Calculated properties

1. magnesium hafnium nitride (MgHf3N) (space group No. 221): DFT-HSE06 (remark: doubtful: it includes the strain energy of another functional's geometry) E_f -0.64 eV per atom
2. Ti2Cu2C (space group R-3m): MACE-MPA-0 (machine-learned potential) E_f -0.35 eV per atom
3. PbGeTe4 (space group No. 97): MACE-MPA-0 (machine-learned potential) E_f -0.07 eV per atom
4. HfTiNiW3 (space group R3m): SCAN (remark: doubtful: it includes the strain energy of another functional's geometry) E_f -0.05 eV per atom
5. Mo4Se5Te3 (space group No. 156): r²SCAN+rVV10 E_f -0.56 eV per atom
6. Cs3RbS2 (space group P-4m2): DFT (LDA) E_f -1.12 eV per atom
7. LaGaOTe2 (space group Pca21): DFT-HSE06 E_f -1.73 eV per atom
8. LaKCsFrI6 (space group No. 216): DFT-PBEsol E_f -1.67 eV per atom
9. sodium scandium titanium oxide (NaScTi2O6) (space group No. 146): DFT-PBEsol E_f -3.07 eV per atom
10. ZrNiB4 (space group Cmmm): DFT-PBEsol E_f -0.63 eV per atom
11. barium strontium hafnium sulfide (Ba3SrHf2S8) (space group No. 5): WC (remark: doubtful: it includes the strain energy of another functional's geometry) E_f -1.86 eV per atom
12. SrCaLi2Sn2 (space group P-3m1): DFT-PBEsol E_f -0.56 eV per atom
13. Mo-Ag-Pt compound MoAgPt (space group No. 107): rSCAN (remark: doubtful: it includes the strain energy of another functional's geometry) E_f 0.04 eV per atom
14. sodium gallium iodide (NaGaI4) (space group No. 82): DFT-PBEsol E_f -0.93 eV per atom
15. rubidium iridium selenide (RbIrSe2) (space group No. 164): DFT-r2SCAN E_f -0.74 eV per atom
16. Al3GaSeTe5 (space group No. 6): DFT-HSE06 (remark: doubtful: it includes the strain energy of another functional's geometry) E_f -0.53 eV per atom
17. Ti-Au compound Ti2Au (space group No. 139): vdW-DF-cx E_f -0.37 eV per atom
18. In2Ga3AsSb4 (space group R3m): DFT-PBEsol E_f -0.11 eV per atom
19. lithium rubidium mercury telluride (LiRbHgTe) (space group No. 216): DFT-r2SCAN E_f -0.70 eV per atom
20. Zn2PtPdIr2Ca4 (space group No. 8): DFT-r2SCAN E_f -0.66 eV per atom
21. GaIn3PSb3 (space group No. 6): PBEsol+D3(BJ) E_f 0.00 eV per atom
22. tungsten molybdenum nitride (W5MoN6) (space group No. 189): optB88-vdW (remark: doubtful: it includes the strain energy of another functional's geometry) E_f -0.31 eV per atom
23. Y-Ru-Al compound Y2RuAl (space group No. 123): MACE-MPA-0 (machine-learned potential) E_f -0.40 eV per atom
24. yttrium gold oxide (YAuO2) (space group No. 166): SCAN+rVV10 E_f -2.54 eV per atom